## ordered Ba0.75Ca0.25O (Amm2, No. 38)
r2SCAN results
largest electrons' part of the Pockels coefficient: 0.74 pm/V

## TaSc3O7 (C222_1, No. 20)
r2SCAN results
largest electrons' part of the Pockels coefficient: 0.04 pm/V

## Sc3SbO7 (C2221)
r2SCAN results
largest electrons' part of the Pockels coefficient: 0.01 pm/V

## WCaO4 (Cmc2_1, No. 36)
r2SCAN results
largest electrons' part of the Pockels coefficient: 2.50 pm/V

## SrK4Si3O9 (Ama2, No. 40)
r2SCAN results
largest electrons' part of the Pockels coefficient: 0.15 pm/V

## ZnHfS3O12 (R3c, No. 161)
r2SCAN results
largest electrons' part of the Pockels coefficient: 0.68 pm/V

## NH4AgMoS4 (I-4, No. 82)
r²SCAN and r²SCAN+rVV10 results
largest electrons' part of the Pockels coefficient: 5.26 pm/V

## Ga(NH3)F3 (Aem2)
r²SCAN and r²SCAN+rVV10 results
largest electrons' part of the Pockels coefficient: 0.39 pm/V

## ZrSrBaS4 (I4mm, No. 107)
r²SCAN and r²SCAN+rVV10 results
largest electrons' part of the Pockels coefficient: 0.64 pm/V

## Sr3WO6 (Cc)
r2SCAN results
largest electrons' part of the Pockels coefficient: 0.24 pm/V

## Ti4SrBa3O12 (I4mm, No. 107)
r2SCAN results
largest electrons' part of the Pockels coefficient: 2.03 pm/V

## GaAgTeS (I2_12_12_1, No. 24)
r²SCAN and r²SCAN+rVV10 results
largest electrons' part of the Pockels coefficient: 2.83 pm/V